DFT results

## reaction Ni(tmeda)(CH3)Cl* + H* → Ni(tmeda)Cl* + CH4* on Ni(111), tmeda: tetramethylethylenediamine
harmonic transition-state theory on optB88-vdW//rev-vdW-DF2 results
remark: the same calculation in rev-vdW-DF2 missed its lab check on barriers; only an estimate, as no saddle converged; further bonds break past the saddle
200 °C forward rate constant per site at unit coverages, log10(k/s⁻¹): 5.6
300 °C forward rate constant per site at unit coverages, log10(k/s⁻¹): 6.9
400 °C forward rate constant per site at unit coverages, log10(k/s⁻¹): 7.9
log10 of the reverse rate coefficient in s⁻¹ per surface site at 300 °C, for unit coverages of the reacting species: -4.1